amorphous SiO2 with 4.1 OH per nm², reaction O-H* + Hf(NO3)4 → O-Hf(NO3)3* + HNO3 at a full inhibitor layer of bis(dimethylamino)dimethylsilane (bound by SiMe2(NMe2)2 + H* → SiC4H12N* + C2H7N; 2.1 per nm²), less one molecule per cell,, 1.45 nm² cell
functional: rev-vdW-DF2//r2SCAN+rVV10
remark: not checked against measurements; one patch of a glass that a learned potential made; the reference layer relaxed to a lower form; the slab has a lower form
ΔE‡ relative to the separated reactants: -0.33 eV
activation energy from the adsorbed state: 0.32 eV
ΔE‡ shift of the TS level by the inhibitor (inhibited − uninhibited, best site on each): -0.08 eV
adsorbed-product state energy with respect to the isolated reactants: -0.33 eV
ΔEr for non-interacting reactants going to non-interacting products: 0.11 eV

clean Ru(0001) surface, reaction HfCp(NMe2)3 → Hf(C5H5)(NMe2)2* + NMe2* (HfCp(NMe2)3 = (cyclopentadienyl)tris(dimethylamido)hafnium) at a full inhibitor layer of 1,2,4-triazole (bound by triazole → C2H3N3*; 3.8 per nm²), less one molecule per cell,, 1.57 nm² of surface per supercell
functional: optB88-vdW//r2SCAN+rVV10
remark: not checked against measurements; an unconfirmed saddle
ΔE‡ relative to the separated reactants: -0.02 eV
activation energy from the adsorbed state: 1.28 eV
ΔE‡ shift of the TS level by the inhibitor (inhibited − uninhibited, best site on each): 1.68 eV